Q: What does DFT (PBE) give for the (110) surface of Cu-Sn compound CuSn<sub>4</sub> (Ccce, No. 68) (5.7 Å film)?
A: The surface energy is 0.34 J/m^2.

Q: What does PW91 give for the (11-20) surface of InGaN2 (R3m) (8.5 Å film) (remark: doubtful: it includes the strain energy of another functional's geometry)?
A: The surface energy is 1.31 J/m^2.

Q: What does rev-vdW-DF2 give for NbTiGe<sub>2</sub>Si<sub>2</sub>(110) surface (F222, No. 22) (4.2 Å film) (remark: doubtful: it includes the strain energy of another functional's geometry)?
A: The surface energy is 1.43 J/m^2.

Q: What does DFT (r2SCAN) give for the (001) surface of Mg-Ag compound MgAg<sub>2</sub> (Immm, No. 71) (4.4 Å film) (remark: doubtful: it includes the strain energy of another functional's geometry)?
A: The surface energy is 1.12 J/m^2.

Q: What does MACE-MPA-0 (machine-learned potential) give for the (100) surface of TiNbO<sub>4</sub> (titanium niobium oxide) (P-42<sub>1</sub>m, No. 113) (9.4 Å film)?
A: The surface energy is 0.60 J/m^2.

Q: What does BLYP give for the (001) surface of Li<sub>2</sub>Pt<sub>3</sub>B (lithium platinum boride) (P4<sub>3</sub>32, No. 212) (8.4 Å film) (remark: doubtful: it includes the strain energy of another functional's geometry)?
A: The surface energy is 1.06 J/m^2.

Q: What does DFT (PBE) give for hafnium zirconate(010) surface (Pmmn, No. 59) (7.2 Å film)?
A: The surface energy is 0.92 J/m^2.

Q: What does DFT (PBE) give for the (010) surface of W2MoSi6 (Fmmm) (15.7 Å film)?
A: The surface energy is 2.44 J/m^2.

Q: What does DFT (PBE) give for the (110) surface of Ru-Ag compound Ru<sub>3</sub>Ag (P4/mmm, No. 123) (3.8 Å film) (remark: doubtful: it includes the strain energy of another functional's geometry)?
A: The surface energy is 2.19 J/m^2.

Task: estimate the DFT (r2SCAN) result for the (100) surface of InGaS<sub>3</sub> (indium gallium sulfide) (C2/m, No. 12) (8.0 Å film).
Answer: surface energy 0.31 J/m^2

Q: What does DFT (PBE) give for CsCl-type ruthenium monosilicide(110) surface (Pm-3m, No. 221) (10.3 Å film) (remark: doubtful: it includes the strain energy of another functional's geometry)?
A: The surface energy is 1.56 J/m^2.

Q: What does DFT (PBE) give for the (001) surface of Pt-Sn compound PtSn<sub>4</sub> (Ccce, No. 68) (12.8 Å film) (remark: doubtful: it includes the strain energy of another functional's geometry)?
A: The surface energy is 0.60 J/m^2.

Q: What does PW91 give for the (10-10) surface of wurtzite CdTe (P63mc) (4.0 Å film) (remark: doubtful: it includes the strain energy of another functional's geometry)?
A: The surface energy is 0.23 J/m^2.

Task: estimate the DFT (PBEsol) result for zinc-blende aluminum monophosphide(110) surface (F-43m, No. 216) (5.8 Å film).
Answer: surface energy 1.06 J/m^2

Q: What does PET-MAD-S 1.6 (machine-learned potential) give for the (10-10) surface of Ru<sub>2</sub>B<sub>3</sub> (ruthenium boride) (P6<sub>3</sub>/mmc, No. 194) (7.5 Å film)?
A: The surface energy is 2.86 J/m^2.

Q: What does DFT (PBE) give for TiScCN(11-20) surface (R3m, No. 160) (6.2 Å film)?
A: The surface energy is 2.52 J/m^2.

Task: estimate the SevenNet-0 (machine-learned potential) result for the (11-20) surface of TaNb3N4 (P-6m2) (5.9 Å film).
Answer: surface energy 1.54 J/m^2

Task: estimate the DFT (PBE) result for the (010) surface of InGa2As3 (Imm2) (12.2 Å film).
Answer: surface energy 0.53 J/m^2

Task: estimate the DFT (LDA) result for cuprite-structure disilver oxide(111) surface (5.4 Å film).
Answer: surface energy 0.76 J/m^2

Q: What does PET-OMAD-S (machine-learned potential) give for the (010) surface of WTiO<sub>4</sub> (tungsten titanium oxide) (Cmmm, No. 65) (3.4 Å film)?
A: The surface energy is 1.22 J/m^2.

Task: estimate the DFT (PBE) result for the (100) surface of ZrWTe<sub>8</sub> (zirconium tungsten telluride) (P422, No. 89) (13.2 Å film).
Answer: surface energy 0.15 J/m^2

Q: What does DFT (LDA) give for ilmenite lithium metaniobate(0001) surface (4.6 Å film)?
A: The surface energy is 0.39 J/m^2.

Q: What does optB88-vdW give for In<sub>2</sub>SbAs(100) surface (P-4m2, No. 115) (11.4 Å film) (remark: doubtful: it includes the strain energy of another functional's geometry)?
A: The surface energy is 0.53 J/m^2.

Task: estimate the optB88-vdW result for the (010) surface of HfZr2TiN2 (Amm2) (7.6 Å film) (remark: doubtful: it includes the strain energy of another functional's geometry).
Answer: surface energy 2.51 J/m^2

Q: What does DFT (PBEsol) give for Pd<sub>2</sub>SiGe(010) surface (Pmc2<sub>1</sub>, No. 26) (12.3 Å film)?
A: The surface energy is 1.75 J/m^2.

Task: estimate the PET-MAD-S 1.6 (machine-learned potential) result for the (010) surface of ZrPtGe<sub>2</sub> (zirconium platinum germanide) (Pmn2<sub>1</sub>, No. 31) (12.4 Å film).
Answer: surface energy 1.24 J/m^2

Q: What does DFT (PBE) give for the (10-10) surface of Li-Au-Sn compound LiAuSn (P6<sub>3</sub>/mmc, No. 194) (8.2 Å film)?
A: The surface energy is 0.87 J/m^2.

Task: estimate the r2SCAN+D3(BJ)-ATM result for the (11-20) surface of Li2TaNbO6 (R-3) (10.3 Å film).
Answer: surface energy 1.32 J/m^2

Q: What does DFT (r2SCAN) give for 4H-zinc monoselenide(10-10) surface (10.3 Å film)?
A: The surface energy is 0.50 J/m^2.
Measurements on ZnSe (F-43m) find a surface energy of 0.6 J/m² ((110) face, fracture energy, fracture experiments).

Task: estimate the PW91 result for the (100) surface of PdSe2 (Pa-3) (6.3 Å film) (remark: doubtful: it includes the strain energy of another functional's geometry).
Answer: surface energy 0.07 J/m^2

Q: What does PET-OMAD-S (machine-learned potential) give for full-Heusler Ga<sub>2</sub>IrLi(110) surface (4.3 Å film)?
A: The surface energy is 1.00 J/m^2.

Q: What does DFT (r2SCAN) give for the (0001) surface of Mo3InSe3 (P63/m) (4.5 Å film) (remark: doubtful: it includes the strain energy of another functional's geometry)?
A: The surface energy is 0.88 J/m^2.